DFT results

HfZr3Mo2Si4 in Amm2, (001) plane strained biaxially by -2% by PET-OMAD-S (machine-learned potential) => volume per atom 16.2 Å³ per atom
MnNiCu5 in Cm by r²SCAN (remark: not the ground state) => magnetization M 0.60 Bohr magnetons per atom